Calculated properties

According to DFT-r2SCAN, an ordered substitutional alloy with B occupying 1/6 of the Al sites in aluminum nitride in P63mc (wurtzite phase, neutral Al5BN6 cell with P31m symmetry, sheared on the (10-10) plane in the [-12-10] direction, all other stresses relaxed to zero) (remark: not checked against measurements; earlier instabilities weren't tested; the crystal gives way abruptly) has an ideal shear strength (first peak of the true stress) of 20.5 GPa and an engineering shear strain at the peak stress of 20.1 %.
At the RPBE level, silicon carbide in P63mc (4H phase, sheared along [-12-10] on (10-10), remaining stresses zero) (remark: the same calculation in r2SCAN missed its lab check) shows an ideal shear strength (first peak of the true stress) of 33.8 GPa.
According to RPBE, zinc oxide in P63mc (wurtzite, (11-22)[11-2-3] shear, all other stress components relaxed) (remark: the same calculation in r2SCAN missed its lab check) has an ideal shear strength (first peak of the true stress) of 6.33 GPa.
According to DFT-r2SCAN, tungsten in Im-3m ((112)[-1-11] shear at a constant hydrostatic pressure of 8 GPa, other stress components relaxed, stress and strain relative to the hydrostatic state) (remark: not checked against measurements) has an ideal shear strength (first peak of the true stress) of 20.2 GPa and an engineering shear strain at the peak stress of 17.5 %.
According to DFT-r2SCAN, rhodium aluminide in Pm-3m (pure shear stress on the (112) plane in the [-1-11] direction) (remark: this method missed its lab check) has an ideal shear strength (first peak of the true stress) of 13.8 GPa and a ratio of the ideal strength to the shear modulus of 0.118.
According to DFT-PBEsol, molybdenum in Im-3m (constant hydrostatic P = −2 GPa, (112)[-1-11] shear, other σij relaxed, stress and strain referenced to the state under P alone) (remark: not checked against measurements) has an ideal shear strength (first peak of the true stress) of 16.0 GPa and an engineering shear strain at the peak stress of 17.5 %.
At the DFT-PBEsol level, molybdenum disilicide in I4/mmm (C11b-type, sheared along [1-11] on the (110) plane, remaining stresses relaxed to zero) (remark: the same calculation in r2SCAN missed its lab check) shows an ideal shear strength (first peak of the true stress) of 29.6 GPa.
According to RPBE, indium phosphide in F-43m (pure shear stress on the (111) plane in the [1-10] direction) (remark: the same calculation in r2SCAN missed its lab check) has an ideal shear strength (first peak of the true stress) of 4.99 GPa.
According to HSE06 on r2SCAN geometries, carbon in Fd-3m ((111)[11-2] shear at a constant hydrostatic pressure of 8 GPa, other stress components relaxed, stress and strain relative to the hydrostatic state) (remark: not checked against measurements) has an ideal shear strength (estimated at r2SCAN's peak strain) of 112.1 GPa.
According to DFT-r2SCAN, silica in P3121 (α-quartz phase, sheared on the (0001) plane in the [-12-10] direction, remaining stresses relaxed to zero) (remark: this method missed its lab check; the functionals may not fail in the same way; the indices depend on the axes' setting, which may be turned 180° about c from the usual one; in r2SCAN an instability sets in before the peak; the crystal gives way abruptly) has an ideal shear strength (first peak of the true stress) of 7.48 GPa.
At the DFT-r2SCAN level, GaN in P63mc (wurtzite structure, under a constant hydrostatic tension of 2 GPa, in shear on (0001) along [1-100], other stresses relaxed, stress and strain counted from the hydrostatic state) (remark: not checked against measurements) shows an ideal shear strength (first peak of the true stress) of 21.5 GPa and an engineering shear strain at the peak stress of 33.4 %.
According to HSE06 on r2SCAN geometries, an ordered alloy with B on 1 of 16 Si sites in Si in Fd-3m (neutral Si15B cell of symmetry F-43m, in shear on (111) along [11-2], other stresses relaxed) (remark: not checked against measurements; earlier instabilities weren't tested) has an ideal shear strength (estimated at r2SCAN's peak strain) of 9.07 GPa.
According to RPBE, ruthenium aluminide in Pm-3m ((110)[001] shear at a constant hydrostatic pressure of 8 GPa, other stress components relaxed, stress and strain relative to the hydrostatic state) (remark: not checked against measurements; in r2SCAN an instability sets in before the peak) has an ideal shear strength (first peak of the true stress) of 18.7 GPa and an engineering shear strain at the peak stress of 24.5 %.
According to DFT-r2SCAN, aluminum oxide in R-3c (corundum phase, relaxed shear deformation on the (0001) plane in the [1-100] direction) (remark: this method missed its lab check) has an ideal shear strength (first peak of the true stress) of 17.6 GPa and a ratio of the ideal strength to the shear modulus of 0.117.
At the DFT-r2SCAN level, titanium disilicide in Fddd (C54-type structure, setting with b < a < c, sheared along [100] on the (001) plane, remaining stresses relaxed to zero) (remark: this method missed its lab check) shows an ideal shear strength (first peak of the true stress) of 16.3 GPa and a ratio of the ideal strength to the shear modulus of 0.207.